LDA predicts that an uncharged 180° domain wall in an SnS-type monolayer of GeS (at +4% strain along the armchair axis with the other axis held, started between two rows, two walls per 10 cells) (remark: not checked against measurements; the wall may be at a saddle, and functionals differ widely) has a σ_DW (negative if stripe domains are more stable) of 87.68 meV/Å, a maximum-slope wall width between rows of 4.0 Å and a maximum polar displacement within a domain as a fraction of the single-domain value of 0.99.